First-principles data

Ti6RhGa (P4/mmm) was studied in r2SCAN meta-GGA, where its bulk modulus equals 135 GPa.

Within r2SCAN meta-GGA, Rb2PtTeO5 (P21/m) is found to have a mean surface energy of the equilibrium shape of 0.31 J/m², a share of the equilibrium shape on its main form of face of 47 %, a flatness of the equilibrium shape of 2.32 and a formation energy of a 5 nm particle of -1.179 eV per atom.

The (1 0 0) facet of tin(IV) sulfide (SnS2) (Pnma) was studied in r2SCAN+rVV10 (remark: may be polar), where its surface energy equals 0.60 J/m2.

Within r2SCAN meta-GGA, Zr8N9 (P-3m1) is found to have a shear modulus of 120 GPa and a Young's modulus of 309 GPa.

Pd2IrTe3 (Pnma) was studied in r2SCAN meta-GGA, where its formation energy equals -0.24 eV/atom.

Ca24PdSn3O30(O2) (P4mm) was studied in r2SCANh, where its volume equals 14.3 Å³/atom.

Within HSE06 hybrid DFT, ScIn3O6 (Ia-3) is found to have a calculated least direct gap of 3.63 eV, a density of 6.31 g/cm³ and an energy above competing phases of 26 meV/atom.

Within r2SCAN+rVV10, LuAl3Te6 (P-31c) is found to have a volume of 40.3 Å³/atom.

Zn2InGaAl2Sn2N8 (Pc) was studied in r2SCAN meta-GGA, where its electronic permittivity by r2SCAN equals 5.92.

Within r2SCAN meta-GGA, Ba3MgNb32O56 (P1) is found to have a density of 6.21 g/cm³ and a cohesive energy of 6.80 eV/atom.

NaSr2(SO4)(SeO4)(OH) (P3121) was studied in r2SCAN meta-GGA, where its energy above competing phases equals 46 meV/atom.

In the lab, ThSi2 (I41/amd) shows a density of 7.908 g/cm³ (tetragonal, X-ray). Within r2SCAN meta-GGA, alpha-thorium disilicide is found to have a density of 7.77 g/cm³, an energy above competing phases of 14 meV/atom, a cohesive energy of 5.71 eV/atom and a states at Fermi level of 0.68 per eV per atom.